Computed values

(101) surface of α-cristobalite SiO2 with 4.9 Q³ silanols/nm², band of the rock of CH3 bonded to N (mixed with the antisymmetric N-C stretch of CH3 bonded to N; the 3rd highest in wavenumber of 3 such; one mode per cell) at the reacting site after the step O-SiMe3* + Sn(NMe2)4 → O-Sn(NMe2)3* + SiMe3(NMe2) (earlier: SiMe3(NMe2) binds at O-H and loses NMe2 as HNMe2), 1.6 nm² cell by DFT (PBEsol) (remark: not checked against measurements; the product may have lower forms; rough, from few k-points) -> infrared intensity (per cell, summed over both in-plane directions) 1.5 km/mol